Q: What does r2SCAN+rVV10 give for the reaction Ru(EtCp)2 → C14H17Ru* + H* (by C-H scission; Ru(EtCp)2 = bis(ethylcyclopentadienyl)ruthenium) at a full inhibitor layer of 3-hexyne (bound by hexyne → C6H9* + ½ H2; 3.3 per nm²) on clean molybdenum (110) surface (1.54 nm² of surface per supercell) (remark: an unconfirmed saddle; the inhibitors move aside, over an unknown barrier)?
A: The reacting C-H distance at the transition state is 1.54 Å, the reacting H-Mo distance at the transition state is 2.06 Å and the reacting C-Mo distance at the transition state is 2.49 Å.

Q: What does scalar-relativistic ωB97M-V give for an isolated system of one neutral silicon atom and one neutral molybdenum atom (zero of energy at infinitely separated atoms, lowest electronic state obtained) (remark: not checked against measurements)?
A: The interaction energy ΔE_int at 1.8 Å is 0.153 eV, the interaction energy ΔE_int at 2 Å is -1.479 eV and the interaction energy ΔE_int at 2.2 Å is -1.785 eV.

Q: What does RPBE on rescaled r2SCAN geometries give for a free-standing 1.21 nm thick (110) film of Rh in Fm-3m (9 atomic layers thick, top surface covered by an ordered chlorine overlayer at 9.8 atoms nm⁻²) (remark: this method missed its lab check on elements' work functions)?
A: The electron work function W, mean of the top and bottom sides is 4.82 eV.

Task: estimate the r2SCAN on r2SCAN+rVV10 geometries result for O in place of N at the 180° domain wall on (10-10) in wurtzite GaN (the zigzag inversion boundary IDB*, charge +1, one defect per 99 Å² of wall) (remark: not checked against measurements; uncorrected for its images' field, which can attract the wall).
Answer: defect–wall interaction energy, with attraction counted as positive 0.195 eV and absolute value of the defect energy difference between the two domains 0.000 eV

Q: What does ωB97M-V//r2SCAN+rVV10 give for NO on the pristine trigonal α-quartz SiO₂ (0001) surface closed by siloxane bridges (molecularly adsorbed at 0.70 per nm²) (remark: not checked against measurements)?
A: The adsorption energy, defined as E(adsorbate/surface) − E(surface) − E(free adsorbate) is -0.14 eV.

Q: What does PBE0-D3(BJ)//ωB97X-D3(BJ) give for the gas-phase dissociative electron attachment e⁻ + SiF2(OtBu) → SiF2⁻ + OtBu (remark: not checked against measurements)?
A: The reaction threshold energy from thermochemistry at 0 K is 2.51 eV.

Q: What does GGA-PBEsol give for Ru(0001) under 3% of biaxial tension?
A: The vacuum work function is 5.04 eV.

Q: What does r2SCAN+rVV10 give for the reaction C3H9Si* + H2 → C3H10Si + H* at a full inhibitor layer of chlorotrimethylsilane (bound by SiMe3Cl + H* → SiC3H9* + HCl; 2.7 per nm²) on OH-terminated amorphous Al₂O₃ (7.2 OH nm⁻²) (1.11 nm² of surface per supercell) (remark: one patch of a glass that a learned potential made; the slab has a lower form)?
A: The Si–H separation at the saddle point for the bond that forms is 1.77 Å, the H–O separation at the saddle point for the bond that forms is 1.07 Å, the H-H distance at the transition state, for a bond that the reaction breaks is 1.24 Å, the Si–O separation at the saddle point for the bond that breaks is 1.81 Å and the lower bound on the imaginary frequency of the transition state is 731 cm⁻¹.

Q: What does r2SCAN-D4//PBE0-D3(BJ) give for the gas-phase reaction GaH2(NEt2) → GaH(NEt2) + H (remark: not checked against measurements)?
A: The bond dissociation enthalpy (BDE) at 298 K is 330.0 kJ mol⁻¹.

Q: What does ωB97M-V/SMD//B3LYP-D4 give for H₃O⁺-promoted Si–O hydrolysis of the PSG cluster model SiF₃-OPO(OH)₂ in water (plus 3 explicit H2O, etchant conc. 1 M, proceeding associatively) (remark: this method missed its lab check; probably too high, as the hydronium must stay beside the bond)?
A: The electronic energy ΔE of the product complex referenced to the free reactants is -64.0 kJ mol⁻¹.

Task: estimate the LC-ωPBE-D3(BJ)/SMD//B3LYP-D4 with no outer waters result for the reaction [Fe(CN)₂(H₂O)₄]⁺ + CN⁻ ⇌ [Fe(CN)₃(H₂O)₃] + H₂O in water (ligand, in any protonation state: cyanide) (remark: the same calculation in ωB97M-V/SMD missed its lab check; the method's mean absolute error on like measurements is 8.8 log units).
Answer: log10 of the stability constant at 25 °C 23.4

Q: What does r2SCAN on r2SCAN+rVV10 geometries give for a free-standing (101) film of 8 cation layers cut from tetragonal (P42/nmc) ZrO2 (indexed on a 3.6 × 3.6 × 5.2 Å cell, with 4 × (O replaced by 2 F) on each face per 45 Å² cell) (remark: not checked against measurements)?
A: The parent bulk phase energy with the monoclinic (P21/c) bulk set to zero is 79.8 meV per cation.

Q: What does r2SCAN ΔSCF on r2SCAN+rVV10 geometries give for a surface Co atom (bonded to 7 Si, and to Ti of the adsorbate; 0.4 Å below the adsorbate-free surface's top heavy atom) beside intact adsorbed TiCl4 on bare CoSi2(111), ending in a Si-Co-Si trilayer (coverage 0.91 per nm²) (remark: its lab check passed, but had no case like this; at best metastable, as a reacted form is lower)?
A: The ΔE_B(Co 2p3/2) relative to the substrate line is 0.24 eV, the initial-state part of BE(Co 2p3/2) − BE(substrate Co 2p3/2) is 0.37 eV and the final-state relaxation term in BE(Co 2p3/2) − BE(substrate Co 2p3/2) is -0.13 eV.

Q: What does ωB97M-V//ωB97X-D3(BJ) give for gaseous TaH3 (name: tantalum trihydride) (remark: the singlet is spin-contaminated, so the true gap is probably about twice this)?
A: The electronic energy of the singlet state with respect to the triplet state is 0.21 eV.

Task: estimate the r²SCAN result for a free-standing 0.63 nm thick (0001) film of VSi₂ in P6₂22 (3 ML, T = 300 K, I ∥ [11-20], atomic-sphere projection) (remark: magnetic here, unlike the bulk, perhaps spuriously).
Answer: layer-resolved ballistic conductance fraction (layer 1 from the top, mixed V–Si plane) 37.5 %, layer-resolved ballistic conductance fraction (layer 2 from the top, mixed V–Si plane) 28.4 % and layer-resolved ballistic conductance fraction (layer 3 from the top, mixed V–Si plane) 34.0 %

Q: What does rev-vdW-DF2 give for the reaction 2 Ta(CH3O)5(g) + 11 [Al(CH3)2Cl]2(g) → Ta2Al(s) + 10 Al(CH3O)(CH3)2(g) + 11 Al(CH3)Cl2(g) + 13 CH3(g) (remark: this method missed its lab check, putting depositions too far uphill)?
A: The reaction energy (electronic) is 37.84 eV, the ΔG_rxn (200 °C, each gas at 1 bar) is 19.29 eV, the ΔG_rxn (300 °C, each gas at 1 bar) is 15.84 eV and the ΔG_rxn (400 °C, each gas at 1 bar) is 12.43 eV.

Q: What does rev-vdW-DF2 give for substitutional I on one Al site 4.0 Å below the Al-terminated Al₃Ti(110) surface?
A: The Δz of I from the topmost clean-surface atoms (positive outward) is -3.92 Å, the displacement Δr of I from its nominal lattice site is 0.04 Å, the distance from the iodine atom to its nearest titanium neighbor is 2.68 Å, the distance from the iodine atom to its nearest aluminum neighbor is 3.00 Å, the Bader charge on I is -1.12 e and the maximum relaxation distance of any host atom is 0.17 Å.

Task: estimate the HSE06 on r2SCAN geometries result for a Zn atom (bonded to 4 O; 3.40 Å from the defect) at an O vacancy holding one H (charge -1; as H on metal; the missing O was bonded to 1 In and 3 Zn; nearest metals Zn at 1.7 Å, In at 2.0 Å, Zn at 2.3 Å, Zn at 3.1 Å and Zn at 3.2 Å) in low-density a-InGaZnO₄ (ρ = 4.75 g/cm³) (remark: such values missed their lab check; a learned potential made the glass; it may ionize in a larger cell; metals trap two of the electrons, and in HSE06 such forms are almost never as stable as charge +1).
Answer: nuclear quadrupole coupling constant C_Q of ⁶⁷Zn -21.3 MHz

Q: What does r²SCAN give for wurtzite Al₀.₈₃Sc₀.₁₇N with 2.08% Gd on the cation sublattice (fully relaxed, single Al₃₉Sc₈GdN₄₈ SQS)?
A: The static dielectric constant perpendicular to c at fixed strain is 8.86 and the static dielectric constant along c at fixed strain is 11.05.

Q: What does DD-RSH-CAM give for Na on In's site in zinc-blende InP in F-43m?
A: The ZPL position for electron capture by a center of charge -1 is 0.83 eV, the Franck–Condon shift for electron capture at charge -1 is 0.25 eV, the mean phonon energy of the q → q − 1 electron-capture transition with q = -1 is 20 meV, the lower limit of the Huang-Rhys parameter for electron capture at q = -1 is 12.5, the classical energy barrier to non-radiative electron capture by the defect in charge state -1 is 0.34 eV and the photoluminescence peak energy for radiative recombination of a conduction-band electron with the defect in charge state -1 is 0.58 eV.

Task: estimate the HSE06 ΔSCF result for a Si atom (bonded to 4 O at 1.60 to 1.67 Å; 4.2 Å from the defect's centre; 1.1 Å into the amorphous SiO2 from the interface) at an O vacancy with added N (charge +4; spin moment 1 μB; 0.4 Å into the amorphous SiO2 from the interface) in a stack of amorphous SiO2 on amorphous InGaZnO4 (remark: atoms' shifts narrowly missed their lab check; one small model of the interface; the mean of any spin-split line; includes a wider rearrangement of the stack; atoms move off their sites; the passivant doesn't stay bonded at the defect; the frozen core made Si's shifts 12% too large in test molecules).
Answer: Si 2p chemical shift from the average binding energy in the bulk-like region of the amorphous SiO₂ in the absence of the defect 1.21 eV

Task: estimate the PBEsol on HSE06 geometries result for cobalt at a substitutional site in diamond cubic Si (charge -2, spin 3/2, about Td symmetry, nucleus: Si with 4 Si at 2.36 Å, 5.44 Å from the atom with the most spin, mean of 6 alike) (remark: sensitive to the k-mesh; the isotropic part lacks core polarization).
Answer: isotropic hyperfine constant a(²⁹Si) -0.31 MHz and anisotropic part b of the silicon-29 hyperfine interaction (where A∥ = a + 2b) -0.01 MHz

Q: What does r²SCAN give for As on Si's site at the C core of the basal 90° Shockley partial in SiC in P6₃mc (4H polytype, Burgers vector 1/3⟨1-100⟩, line along ⟨11-20⟩, glide plane (0001), core structure: glide set, with the double-period reconstruction, one defect per 12.3 Å of line) (remark: not checked against measurements)?
A: The core-site defect level (+1/-1) above bulk E_v is 1.95 eV.

Task: estimate the ωB97X-D3(BJ) result for gaseous Sn(OH)(dmamp)⁻ (doublet, rearranged, anion of: (1-dimethylamino-2-methyl-2-propoxo)(hydroxo)tin).
Answer: zero-point energy 5.746 eV